Calculated properties

r2SCAN gives Zr substituting for Ti in TiNb2C2 (space group C2/c) (1 in 6) a substitution energy E_sub of 0.26 eV. PBEsol gives Ir incorporated on the Co sublattice in Ni3CoGe2Si2 (space group No. 38) (1/4 substitution) a substitution energy E_sub of 0.08 eV. r2SCAN predicts that H incorporated on the O sublattice (site 1 of 4) in Zn2Si3O8 (space group No. 12) (1/24 substitution) has a substitution energy E_sub of 6.26 eV. r2SCAN+D3(BJ) gives Pb incorporated on the Bi sublattice in GeBiTe3 (space group No. 162) (1/6 substitution) (remark: doubtful) a substitution energy E_sub of -0.03 eV. r2SCAN predicts that Ge substituting for Pb (6-fold site) in Pb3O4 (space group P42/mbc) (1 in 12) has a substitution energy E_sub of -2.10 eV. r2SCAN+rVV10 predicts that Ga substituting for Si (6-fold site) in Sc2ZrNi4Si4 (space group Immm) (1 in 16) has a substitution energy E_sub of 0.96 eV. MACE-MPA-0 (machine-learned potential) predicts that Bi incorporated on the Si sublattice in FeMn2Si (space group No. 139) (1/8 substitution) has a substitution energy E_sub of 3.85 eV. LDA gives Ti substituting for Na in Na (space group Im-3m) (1 in 32) (remark: doubtful: it includes the strain energy of another functional's geometry) a substitution energy E_sub of 3.10 eV. MACE-MPA-0 (machine-learned potential) gives Bi incorporated on the Sn sublattice in ζ′-SnAu5 (1/4 substitution) a substitution energy E_sub of 0.38 eV. r2SCAN+rVV10 gives Co incorporated on the Cu sublattice in CuRh2 (space group No. 164) (1/9 substitution) a substitution energy E_sub of 0.28 eV. MACE-MPA-0 (machine-learned potential) gives Cd incorporated on the Cu sublattice in CuKS (space group No. 62) (1/8 substitution) a substitution energy E_sub of 0.93 eV. PBEsol gives Li incorporated on the Ag sublattice in Al7AgCa2 (space group No. 115) (1/4 substitution) a substitution energy E_sub of 0.37 eV. HSE06 gives P substituting for N (next to 3 In, 1 Sc and 2 Y) in YScInN3 (space group P2/m) (1 in 12) a substitution energy E_sub of 1.83 eV. PBEsol predicts that Fe incorporated on the Pt sublattice (next to 3 Ca, 3 In, 1 La and 4 Pt) in In2Pt4LaCa (space group No. 187) (1/16 substitution) (remark: doubtful) has a substitution energy E_sub of 2.11 eV. PBEsol gives Pb incorporated on the In sublattice (4-fold site) in In2Pt2Sr (space group No. 2) (1/12 substitution) a substitution energy E_sub of 0.46 eV. HSE06 predicts that N incorporated on the O sublattice in La5Si3O (space group No. 193) (1/4 substitution) has a substitution energy E_sub of 3.02 eV.